Simulation summary

r2SCAN+rVV10//rev-vdW-DF2 predicts that the reaction AlH3F* → AlH3* + F* on Al-terminated D023-ZrAl3(110) (remark: this method puts whole depositions too far uphill) has a ΔEr (each adsorbed species calculated separately) of -0.26 eV.
RPBE//rev-vdW-DF2 gives the reaction Si2H6* → SiH3SiH2* + H* on Rh(211) precovered with 1.7 hfac per nm² (1.78 nm² cell, hfac: hexafluoroacetylacetonate) (remark: not checked against measurements; an adsorbed state may be short-lived; only a state on top of the layer, and a chemisorbed one may have been missed; it may split as it lands; the layer rearranges into a higher form than its reference, and a lower one may exist; an adsorbate has partly split; the layer has a lower arrangement that the search missed; the search may have missed a lower arrangement of the layer) a ΔEr (each adsorbed species calculated separately) of -2.08 eV.
r2SCAN+rVV10//rev-vdW-DF2 predicts that the reaction Si2H6* → 2 SiH3* on Si-terminated NbSi2(10-12) precovered with 7.8 CH3 per nm² (1.53 nm² cell) (remark: not checked against measurements; the surface itself rearranges; an adsorbed state may be short-lived; it may split as it lands; the layer rearranges into a higher form than its reference, and a lower one may exist; may include a further rebuilding of the surface) has a ΔEr (each adsorbed species calculated separately) of -0.61 eV.
HSE06-D3(BJ)//r2SCAN+rVV10 predicts that the ligand transfer F* + Al(NMe2)3 → NMe2* + AlF(NMe2)2, which hands NMe2 to a top Li atom (originally bonded to 5 F) on LiF(100) (1.18 nm² cell) (remark: not checked against measurements; a surface atom is also pulled from its site) has a final-state energy before desorption, relative to the separated reactants of 0.22 eV.
RPBE//rev-vdW-DF2 gives the reaction Cu(CF3C(O)CC(CF3)O)(vtms)* → Cu(vtms)* + CF3C(O)CC(CF3)O* on Al/Cu-terminated η2-CuAl(001) (axes b < c < a) (vtms: vinyltrimethylsilane, SiC5H12) (remark: this method puts whole depositions too far uphill) a ΔEr (each adsorbed species calculated separately) of -0.86 eV.
optB88-vdW//rev-vdW-DF2 gives isomerization of cyclic CCCCCHCH(ads) to CCCHCHCC(ads) over Si/Ti-terminated Ti5Si3 (0001) (remark: not checked against measurements; the program warned about an electronic state) a ΔEr (each adsorbed species calculated separately) of -0.50 eV.
optB88-vdW//rev-vdW-DF2 predicts that the reaction hfac* + HI* → Hhfac* + I* on Cu(111) (Hhfac: hexafluoroacetylacetone (enol), hfac: hexafluoroacetylacetonate) (remark: not checked against measurements) has a ΔEr (each adsorbed species calculated separately) of -1.44 eV.
optB88-vdW//rev-vdW-DF2 predicts that the reaction Ti(cyclo[CCHCHCHCHCH])* → Ti* + cyclo[CCHCHCHCHCH]* on Si/Ti-terminated C54-TiSi2(131) (axes a < b < c) (remark: this method puts whole depositions too far uphill) has a ΔEr (each adsorbed species calculated separately) of 0.66 eV.
rev-vdW-DF2//r2SCAN+rVV10 predicts that the etch step (*Si)3SiBr + Cl(g) → Si-Cl-Si, with the radical bridging the two atoms whose bond has parted (Cl• breaking the Si-Si back bond) on Si(111):Br with one Br per top Si (1.15 nm² cell) (remark: not checked against measurements; without the halogen atom's spin-orbit coupling) has a ΔE (separated reactants → product, best site) of 0.35 eV.
optB88-vdW//rev-vdW-DF2 predicts that the dissociation of adsorbed CC(O)O to adsorbed CO2 and C on the Ru(10-15) surface with atomic oxygen preadsorbed at a coverage of 14.8 nm⁻² (1.35 nm² cell) (remark: not checked against measurements; the layer rearranges into a higher form than its reference, and a lower one may exist; the surface itself rearranges; the search may have missed a lower arrangement of the layer) has a ΔEr (each adsorbed species calculated separately) of -1.59 eV.
rev-vdW-DF2//r2SCAN+rVV10 gives the reaction O-Zr(NMe2)3* + OH → O-Zr(NMe2)2(OH)* + NMe2 (ligand's substitution by a radical; following O-H* + Zr(NMe2)4 → O-Zr(NMe2)3* + HNMe2; the grafted Zr is bonded to one O and one OH of the surface) on α-cristobalite SiO2(101) with 4.9 Q3 silanols (single Si-OH) per nm² (1.63 nm² cell) (remark: not checked against measurements; the starting surface has a lower form) a reaction energy ΔE, separated reactants → separated products of -1.77 eV.
optB88-vdW//rev-vdW-DF2 gives dissociation of adsorbed AlHCl into AlH* and Cl* on Al-terminated NiAl(100) (remark: this method puts whole depositions too far uphill) a ΔEr (each adsorbed species calculated separately) of -0.36 eV.
rev-vdW-DF2 gives the reaction Ni(dmap)2* → Ni(CH3N(CH3)CHCH(CH3)O)(dmap)* + H* on Ni/Si-terminated NiSi(111) (dmap: 1-dimethylamino-2-propoxide) (remark: this method puts whole depositions too far uphill) a ΔEr (each adsorbed species calculated separately) of 0.35 eV.
r2SCAN+rVV10 predicts that the reaction Al-O + H2 → Al-H + H-O of one molecule with one Al-O bond in amorphous Al3O3N (at one 1.74 Å bond picked for a low transition state, with the attacked Al bonded to 3 O and 1 N, and the leaving O to 3 Al at angles of 117° and 126° to the bond) (remark: this method missed its lab check on reaction energies; a learned potential made the glass; other bonds change too; the search is unsure in glasses with a metal; the attacked bond doesn't fully break) has a reaction energy relative to the gas-phase molecule and the pristine glass (negative = exothermic) of 1.04 eV.
RPBE//rev-vdW-DF2 gives the reaction Mo(CH2CHCH2)Cp(CO)2* + O* → Mo(CH2CHCH2)Cp(CO)* + CO2* on Mo(111) (remark: this method puts whole depositions too far uphill; an adsorbate's ring lies on the surface, and has nearly left its metal) a ΔEr (each adsorbed species calculated separately) of -0.13 eV.
optB88-vdW//rev-vdW-DF2 predicts that the reaction C2H5* → CH3CH* + H* on Al-terminated Ni2Al3(10-11) (remark: not checked against measurements) has a ΔEr (each adsorbed species calculated separately) of -0.04 eV.
rev-vdW-DF2 on r2SCAN+rVV10 geometries gives the reaction Al-O + HCl → Al-Cl + H-O of one molecule with one Al-O bond in amorphous phase of LaAlO3 (lowest found in a search over such bonds) (remark: the same calculation in r2SCAN+rVV10 missed its lab check on reaction energies; a learned potential made the glass; the search is unsure in glasses with a metal; the attacked bond doesn't fully break) a reaction energy relative to the gas-phase molecule and the pristine glass (negative = exothermic) of -1.36 eV.
r2SCAN+rVV10 predicts that the etch step (*Si)GeH3 + *Ge-H → *Si + *Ge + GeH4(g) (GeH4 leaving, with a neighbour's H; once the site has reacted with 2 H2) on Si0.5Ge0.5(100)-(2×1):H (one H per dimer atom) (at the Ge that starts bonded to H at 1.53, H at 1.53, H at 1.54 and Si at 2.40 Å, whose 2.40 Å bond breaks, 1.22 nm² cell) (remark: not checked against measurements; may include the relief of strain in an etched pit; one random arrangement of the alloy) has a reaction energy to the adsorbed products, before desorption of 1.19 eV.
rev-vdW-DF2 predicts that Si3H8* + Br* -> SiH3SiH2SiH2* + HBr* on Mo/Si-terminated tetragonal MoSi2 (110) (remark: not checked against measurements; an adsorbate has partly split; a bond is so stretched that an adsorbate may be little more than its pieces) has a ΔEr (each adsorbed species calculated separately) of 1.10 eV.
r2SCAN on r2SCAN+rVV10 geometries predicts that the reaction Te-O + HF → Te-F + H-O of one molecule with one Te-O bond in amorphous phase of TeO2 (at one 1.99 Å bond picked as typical, with the attacked Te bonded to 4 O, and the leaving O to 2 Te at an angle of 126° to the bond) (remark: the same calculation in r2SCAN+rVV10 missed its lab check on reaction energies; a learned potential made the glass; other bonds change too; the molecule splits at another bond first; the attacked bond doesn't fully break) has a reaction energy relative to the gas-phase molecule and the pristine glass (negative = exothermic) of 0.63 eV.
RPBE//rev-vdW-DF2 predicts that the dissociation of adsorbed SiH into adsorbed H and Si on the Co/Si-terminated CoSi2(110) surface (remark: not checked against measurements) has a ΔEr (each adsorbed species calculated separately) of 0.41 eV.
optB88-vdW//rev-vdW-DF2 predicts that Al(CH3)2F* → Al(CH3)F* + CH3* on Pt(111) (remark: this method puts whole depositions too far uphill; a bond is so stretched that an adsorbate may be little more than its pieces) has a ΔEr (each adsorbed species calculated separately) of -0.50 eV.
HSE06-D3(BJ)//r2SCAN+rVV10 predicts that the etch step SF4(g) → F (on 1 Ga) + SF3 (on 1 Sb) (SF4 breaking its S-F bond) on (110) face of GaSb with no preadsorbed species (1.58 nm² cell) (remark: not checked against measurements) has a reaction energy from separated reactants to product of -0.62 eV.
rev-vdW-DF2 predicts that the reaction Al(CH3)2* + RuF5* → Al(CH3)2F* + RuF4* on Al/Ru-terminated RuAl(110) (remark: this method puts whole depositions too far uphill) has a ΔEr (each adsorbed species calculated separately) of -1.58 eV.